Simulation summary

[DD-PBE0 on HSE06 geometries] wurtzite GaN (P63mc), Li(Ga)-Li(i) associate, charge 0, spin 1/2, about Cs symmetry, nucleus: Ga with 4 N at 1.94 to 1.95 Å, 4.36 Å from the atom with the most spin, mean of 2 alike: quadrupole coupling eQVzz/h of ⁶⁹Ga = 3.47 MHz, net spin on the atom (in its Voronoi cell) = 0.001 electrons